Task: estimate the HSE06 result for Ca1 La1 (R-3m).
Answer: near-Fermi-level density of states (DOS, window half-width ≈ 0.2 eV) 1.491 states/eV per atom and mean Fermi speed 2.905 10⁵ m/s

Task: estimate the rVV10 result for Pt2Te2Cl3F (P1).
Answer: compression modulus 26 GPa

Q: What does PBEsol give for Al1 Au1 Ti1 (F-43m) (remark: doubtful)?
A: The one-third of the trace of the high-frequency dielectric tensor is 25.01, the κ_l,avg (300 K) is 24.85 W m⁻¹ K⁻¹, the average κ_L at 300 K (isotopically pure) is 25.30 W m⁻¹ K⁻¹ and the directionally averaged long-wavelength refractive index is 5.001.

Q: What does LDA give for cubic trisodium antimonide (Fm-3m) (uniaxially strained by +1% along [001])?
A: The E_strain is 0.075 meV/atom and the σ (uniaxial, tension positive) is 0.094 GPa.